DFT results

When an isolated neutral Fe–I atom pair (zero of energy at infinitely separated atoms, lowest electronic state obtained) is calculated with scalar-relativistic MP2 (remark: not checked against measurements), the potential energy of interaction with the atoms 2 Å apart is -0.082 eV.